First-principles data

Ti2TaMo (F-43m) by r²SCAN+rVV10 -> net moment 0.55 μB/atom
cubic Mg2NiRu3Sn2 (F-43m) by DFT (r2SCAN) -> net moment 0.00 μB/atom